Simulation summary

Task: estimate the r²SCAN+U+rVV10 result for the (100) surface of orthorhombic LaFeO₃.
Answer: ionization potential 5.76 eV

Task: estimate the r2SCAN result for the (0001) surface of palmierite-type Ba₃V₂O₈.
Answer: ionization potential 4.72 eV

Q: What does r2SCAN give for the (101̄2) surface of BaMgO₂ [P3₁21, #152]?
A: The ionization potential is 3.46 eV.

Task: estimate the r²SCAN+rVV10 result for the (100) surface of Ag₂CdSiTe₂Se₂ [C2, #5].
Answer: ionization potential 5.00 eV

Q: What does r2SCAN give for the (100) surface of pyrite-type OsS₂ [Pa3̄, #205]?
A: The ionization potential is 5.07 eV.

Task: estimate the r2SCAN result for the (111̄) surface of InSbO₄ [P2/c, #13].
Answer: ionization potential 7.49 eV

Task: estimate the r²SCAN+rVV10 result for the (0001) surface of CdIn₂Se₄ [R3̄m, #166].
Answer: ionization potential 5.32 eV

Task: estimate the r²SCAN+rVV10 result for the (110) surface of Rb2SrF4 [Pbam].
Answer: ionization potential 6.00 eV

Q: What does r²SCAN+U give for the (102̄) surface of Mn₂CrSbO₆ [P2₁, #4]?
A: The ionization potential is 5.81 eV.

Q: What does r2SCAN give for the (103̄) surface of YTa₃N₆ [P2₁/m, #11]?
A: The ionization potential is 5.27 eV.

Task: estimate the r2SCAN result for the (311̄) surface of Li₂HoYTe₄ [P2/m, #10] (remark: 4f levels left out).
Answer: ionization potential 5.07 eV

Q: What does r²SCAN+U+rVV10 give for the (0001) surface of RbNi₂GeO₃(AsO₄) [R3̄, #148]?
A: The ionization potential is 4.08 eV.